formula  symmetry  case  measured  method  remark  result
Hf2VS3Se3  P3m1, no. 156  lattice parameters set to Hf2SnS3Se3 values  -  optB88-vdW  -  DOS within ~0.2 eV of EF 0.485 states/eV per atom; spin polarization P close to the Fermi level 84.33 %; largest on-site spin moment 1.388 μB
Ni2AgCuIn2 intermetallic  P3m1, no. 156  under biaxial strain of -2% in the (11-20) plane  -  AM05  -  DOS within ~0.2 eV of EF 0.473 states/eV per atom
NbAl2Mn3 intermetallic  P4/mmm, no. 123  -  -  HISS  without LO-TO splitting  highest optical phonon frequency at Γ 273 cm⁻¹
Ca2Cu4Se3S  Cm, no. 8  -  -  DFT (PBEsol)  -  longitudinal wave velocity of the polycrystalline aggregate 4.391 km/s; shear sound speed (polycrystalline) 2.016 km/s; θD^el 256.8 K
tantalum niobium vanadium carbide (TaNb3V2C3)  P3m1, no. 156  -  -  r2SCAN meta-GGA  -  DOS within ~0.2 eV of EF 0.382 states/eV per atom
Mn2CoGe  F-43m  -1% biaxial strain in the (001) plane  -  rSCAN  doubtful: the run may have ended in a false, metastable or unconverged electronic or spin state  DOS within ~0.2 eV of EF 0.482 states/eV per atom; average band velocity magnitude at EF 4.072 10⁵ m/s; spin polarization P close to the Fermi level -22.78 %; largest on-site spin moment 3.768 μB
TaNO  I4_1md, no. 109  under biaxial strain of -1.5% in the (001) plane  -  optB88-vdW  -  E_strain 6.844 meV per atom; half-trace of the in-plane stress tensor (compression negative) -5.492 GPa
cesium potassium indium bromide (Cs2KInBr4)  P2/m, no. 10  -  -  r2SCAN meta-GGA  -  electron band mass 0.62 m₀
Zr2N2O  I4/mmm, no. 139  -  -  TM  doubtful  harmonic average of the effective mass of holes over crystal directions 0.761 m₀
potassium metagallate (KGaO2)  Pna2_1, no. 33  -  -  MACE-MPA-0+D3(BJ) (machine-learned potential)  -  E_form -2.06 eV per atom
wurtzite cadmium monosulfide  P6_3mc, no. 186  under uniaxial strain of +1% in the [0001] direction  -  optB88-vdW  -  E_strain 0.406 meV per atom; uniaxial stress (tension positive) 0.627 GPa
NbPd2Zn intermetallic  I4/mmm, no. 139  -  -  DFT (PBEsol)  -  mass per unit volume 10.39 g/cm³; mean nearest-neighbour (NN) spacing 2.752 Å; lattice parameter a 3.914 Å; unit-cell parameter c 7.741 Å; mean distance between the niobium site and the 12 closest atoms 2.758 Å
Ca2Li3Ga intermetallic  Cm, no. 8  -  -  r2SCAN meta-GGA  -  Li-site bond distance averaged over the first neighbor shell 3.188 Å
TaRh2Zn intermetallic  Pmmm, no. 47  -  -  HSE06 hybrid DFT  -  E_form -0.72 eV per atom
CdSO4  I-4  -  -  GW (G₀W₀@PBEsol)  -  calculated minimum direct energy gap 6.934 eV
InSbO2  R-3m, no. 166  -  -  MACE-MPA-0 (machine-learned potential)  -  min. optical phonon freq. at Γ (imag. as negative) 62.67 cm⁻¹
K2SnGeBr6  R3  -  -  r2SCAN meta-GGA  -  compression modulus 6 GPa
hafnium tantalum niobium carbide (HfTaNbC2)  Imm2, no. 44  under biaxial strain of +2% in the (001) plane  -  r²SCAN+SOC  -  calculated bandgap 0.00 eV
CsAlSbH  R3m, no. 160  -  -  DFT (PBEsol)  -  E_form -0.35 eV per atom
Ba4PoTe3  Pm-3m  +0.8% biaxial strain in the (001) plane  -  PET-MAD-S 1.6 (machine-learned potential)  -  cell volume per atom 44.8 Å^3/atom
Ag2CdGeS2Se2  Fmm2, no. 42  -  -  r2SCAN meta-GGA  doubtful  harmonic average of the effective mass of holes over crystal directions 0.254 m₀
sodium barium strontium antimonide (Na2BaSrSb2)  P-4m2, no. 115  -  -  SCAN+rVV10  -  cell volume per atom 38.5 Å^3/atom
ZrIrGa5 intermetallic  P4/mmm, no. 123  -  -  DFT (PBEsol)  -  cell volume per atom 16.8 Å^3/atom
BaInSiF  P4/nmm, no. 129  -  -  r2SCAN meta-GGA  -  E_form -1.72 eV per atom
antifluorite magnesium methanide  -  under biaxial strain of +3% in the (001) plane  -  DFT (PBEsol)  -  min. optical phonon freq. at Γ (imag. as negative) 333.9 cm⁻¹
Rb2ZrClI3Br2  Cm  -  -  PBE0  -  calculated bandgap 3.67 eV
rubidium cesium sulfide (RbCsS)  F-43m, no. 216  -  -  DFT (PBEsol)  -  E_form -1.05 eV per atom
cubic cadmium(II) telluride  -  under biaxial strain of -2% in the (110) plane  unstrained CdTe (F-43m): band gap = 1.45 eV (bulk)  r2SCAN meta-GGA  -  calculated minimum direct energy gap 1.136 eV
ZrRuZn2 intermetallic  P4/mmm, no. 123  -  -  PBEsol+DMFT  -  long-time d-shell moment in the paramagnet (maximum over sites) 0.106 μB; maximum equal-time d-shell moment 1.447 μB; quasiparticle mass enhancement 1/Z 1.073
Nb6IrSn intermetallic  Pm-3, no. 200  -  -  PET-MAD-S 1.6 (machine-learned potential)  without LO-TO splitting  highest optical phonon frequency at Γ 242 cm⁻¹
platinum tin sulfide (PtSnS)  Pca2_1, no. 29  -  -  r2SCAN meta-GGA  -  cell volume per atom 19.5 Å^3/atom
cesium bismuth nitride (CsBiN)  C2/m, no. 12  under biaxial strain of +2% in the (010) plane  -  r²SCAN+SOC  -  cell volume per atom 38.6 Å^3/atom